Simulation summary

amorphous In-Ga-Zn-O (In:Ga:Zn = 2:1:1), In atom (bonded to 6 O; 3.92 Å from the defect) at an O vacancy holding one H (charge -1; as H on metal; the missing O was bonded to 3 In and 1 Zn; nearest metals In at 2.0 Å, In at 2.1 Å, Zn at 2.3 Å, In at 2.5 Å and Zn at 3.3 Å) by r2SCAN (remark: such values missed their lab check, which had only other elements; a learned potential made the glass; it may ionize in a larger cell; metals trap two of the electrons, and in HSE06 such forms are almost never as stable as charge +1; includes a lasting rearrangement of the glass) => ¹¹⁵In C_Q -259 MHz, asymmetry parameter of the nuclear quadrupole interaction 0.67
amorphous In-Ga-O with In:Ga = 3:1, In atom (bonded to 6 O; 2.97 Å from the defect) at interstitial H (charge -1; as H on metal; nearest metals In at 1.8 Å, In at 2.0 Å, Ga at 2.8 Å, In at 3.0 Å and Ga at 3.1 Å) by r2SCAN (remark: such values missed their lab check, which had only other elements; a learned potential made the glass; usually not the lowest form at this charge) => ¹¹⁵In C_Q 202 MHz, asymmetry parameter of the nuclear quadrupole interaction 0.60